| formula | system | method | result |
|---|---|---|---|
| aqueous-phase [Ru(C₂H₃N₃)(OH)(H₂O)₄]2+ | octahedral, doublet, ligand bound by 1 ring N, protonated at ring N; ligand, in any protonation state: 1,2,3-triazole | ωB97M-V/SMD//B3LYP-D4 with no outer waters | intrinsic atomic orbital partial charge on ruthenium 1.31 e; intrinsic atomic orbital charge on the 1,2,3-triazole ligand 0.31 e; IAO group charge averaged over the water ligands 0.21 e; IAO partial charge of the OH ligand -0.44 e; IAO charge on the most positive H 0.451 e; Ru spin population 0.85 |
| aqueous-phase [Ru(NO₂)(H₂O)₅]2+ | octahedral, doublet, ligand bound by 1 N; ligand, in any protonation state: nitrite | ωB97M-V/SMD//B3LYP-D4 with no outer waters | intrinsic atomic orbital partial charge on ruthenium 1.34 e; NO₂ ligand charge (IAO) -0.56 e; IAO group charge averaged over the water ligands 0.24 e; IAO charge on the most positive H 0.460 e; Ru spin population 0.94 |
| [Ru(C₄H₄O₆)(H₂O)₃] species in an aqueous medium | octahedral, singlet, ligand bound by 1 alcohol OH and 2 carboxyl O, protonated at alcohol O and coordinated alcohol O; ligand, in any protonation state: L-tartrate | ωB97M-V/SMD//B3LYP-D4 with no outer waters | intrinsic atomic orbital partial charge on ruthenium 0.89 e; intrinsic atomic orbital charge on the L-tartrate ligand -1.37 e; IAO group charge averaged over the water ligands 0.16 e; IAO charge on the most positive H 0.434 e |
| aqueous [Ru(C2H3O2)(H2O)5]⁺ | octahedral, singlet, ligand bound by 1 carboxyl O; ligand, in any protonation state: acetate | ωB97M-V/SMD//B3LYP-D4 with no outer waters | intrinsic atomic orbital partial charge on ruthenium 0.91 e; intrinsic atomic orbital charge on the acetate ligand -0.66 e; IAO group charge averaged over the water ligands 0.15 e; IAO charge on the most positive H 0.434 e |